clean Ge(100)-p(2×2) with buckled dimers, reaction Ge2H6 → GeH2(GeH3)* + H*, in-plane cell area 1.28 nm², pressure of the gas 10 Pa
functional: transition-state theory on HSE06-D3(BJ)//r2SCAN+rVV10
remark: r2SCAN+rVV10 missed its lab check on sticking probabilities; a lower path may exist; the product can fall back, so it assumes a further step that takes 1 s; with estimated vibrations
base-10 logarithm of the per-site net rate in s⁻¹ at 150 °C, assuming no competing reactions: 3.5
base-10 logarithm of the per-site net rate in s⁻¹ at 250 °C, assuming no competing reactions: 3.2
base-10 logarithm of the per-site net rate in s⁻¹ at 350 °C, assuming no competing reactions: 2.7
base-10 logarithm of the per-site net rate in s⁻¹ at 450 °C, assuming no competing reactions: 1.1